Simulation summary

Crystal, Theory, Result
"a (10-14) grain boundary in Ru, second form, with its roomy atom taken out and its tight atom taken out", "LDA (CP2K, on a learned potential's structure)", specific resistance 0.6917 fΩ m²
oxygen on a monolayer of Ru on Ti on Ru(0001) at +8% strain, PET-MAD (a learned potential), adsorption energy of oxygen at a coverage of 1/4 ML -4.46 eV; incremental adsorption energy of O from 1/4 to 1/2 ML coverage -3.68 eV; energy of adsorption of additional oxygen from 1/2 up to 1 monolayer coverage -2.82 eV; perpendicular stretch frequency ν⊥ of O adatoms at 1/4 ML 367 cm-1